Calculated properties

Within BEEF-vdW, N1 Ti2 (space group P-3m1) (on the lattice of Hf2N) is found to have a mean Fermi velocity of 1.880 10⁵ m/s. C1 V2 (space group P-3m1) (-2.4% uniaxial strain along [11-20]) was studied in DFT (r2SCAN) (remark: doubtful), where its mean Fermi velocity equals 2.339 10⁵ m/s. Within HISS, Ag1 Al3 (space group Pmmm) (remark: doubtful) is found to have a mean Fermi velocity of 12.35 10⁵ m/s. α-Ta2C (space group P-3m1) (+1.2% shear strain between [11-20] and [1-100]) was studied in WC (remark: doubtful), where its mean Fermi velocity equals 4.034 10⁵ m/s. Within DFT (r2SCAN), Ag1 Ca2 Cd1 (space group P4/mmm) (remark: doubtful) is found to have a mean Fermi velocity of 5.721 10⁵ m/s. Au1 Pd1 (space group Pmmn) was studied in hybrid DFT (HSE06) (remark: doubtful), where its mean Fermi velocity equals 7.033 10⁵ m/s. Within HSE03, Au2 In1 Sn1 (space group R3m) (remark: doubtful) is found to have a mean Fermi velocity of 11.37 10⁵ m/s. Within hybrid DFT (HSE06), Al1 La1 Si1 (space group P-6m2) (remark: doubtful) is found to have a mean Fermi velocity of 4.399 10⁵ m/s. Within optB86b-vdW, Pt3Pd (space group Pm-3m) (remark: doubtful) is found to have a mean Fermi velocity of 2.829 10⁵ m/s. YRhC2 (space group Amm2) (-1% uniaxial strain along [010]) was studied in DFT (PBEsol) (remark: doubtful), where its mean Fermi velocity equals 3.513 10⁵ m/s. Cu1 Pd1 Si2 (space group P4/mmm) was studied in AM05 (remark: doubtful), where its mean Fermi velocity equals 8.015 10⁵ m/s. Within DFT (r2SCAN), Au1 La2 Sr1 (space group P4mm) (remark: doubtful) is found to have a mean Fermi velocity of 2.503 10⁵ m/s. Within MS-B86bl, Ca1 Sb1 Sn2 (space group P4/mmm) (remark: doubtful) is found to have a mean Fermi velocity of 7.085 10⁵ m/s. Within DFT (LDA), In1 Ir3 (space group Pm-3m) (remark: doubtful) is found to have a mean Fermi velocity of 3.233 10⁵ m/s. Within SOGGA, Pt1 Ru1 W2 (space group P4/mmm) is found to have a mean Fermi velocity of 6.356 10⁵ m/s, a Drude plasma energy (mean over directions) of 6.367 eV, a Drude plasma energy (in the basal plane) of 6.508 eV, a Drude plasma energy (along c) of 6.075 eV, a resistivity times mean free path, ρλ (mean over directions) of 8.646 10⁻¹⁶ Ω m² and a resistivity times mean free path, ρλ (in the basal plane) of 8.367 10⁻¹⁶ Ω m². Within r2SCAN+rVV10, Ru1 Zn1 Zr2 (space group P4/mmm) (remark: doubtful) is found to have a mean Fermi velocity of 3.680 10⁵ m/s. Within hybrid DFT (HSE06), Zn2AgGa (space group P4/mmm) (remark: doubtful) is found to have a mean Fermi velocity of 11.07 10⁵ m/s. Al1 Au2 Ce1 (space group Fm-3m) was studied in DFT (PBEsol) (remark: doubtful), where its mean Fermi velocity equals 2.456 10⁵ m/s and its spin polarisation near the Fermi level equals 24.11 %. Within DFT (r2SCAN), Al1 Mg1 Sr2 (space group P4mm) is found to have a mean Fermi velocity of 4.307 10⁵ m/s. Within SCAN, L12 Pt3Ag (space group Pm-3m) is found to have a mean Fermi velocity of 4.239 10⁵ m/s. Within DFT (LDA), Cu3 Pt1 (space group Pm-3m) (-1.2% biaxial strain in the (001) plane) (remark: doubtful) is found to have a mean Fermi velocity of 5.681 10⁵ m/s. Mg1 Nb2 Sc1 (space group P4/mmm) was studied in DFT (r2SCAN), where its mean Fermi velocity equals 2.837 10⁵ m/s, its Drude plasma energy (mean over directions) equals 4.261 eV, its Drude plasma energy (in the basal plane) equals 4.375 eV, its Drude plasma energy (along c) equals 4.023 eV, its resistivity times mean free path, ρλ (mean over directions) equals 11.27 10⁻¹⁶ Ω m² and its resistivity times mean free path, ρλ (in the basal plane) equals 10.44 10⁻¹⁶ Ω m². ordered MgIn0.5Ga0.5 (space group P4/mmm) was studied in SG4 (remark: doubtful), where its mean Fermi velocity equals 10.60 10⁵ m/s. Within hybrid DFT (HSE06), Pd1 Y1 (space group Cmcm) (remark: doubtful) is found to have a mean Fermi velocity of 5.571 10⁵ m/s.